DFT results

When NaCN phase III is calculated with HSE06, the calculated bandgap energy is 6.85 eV.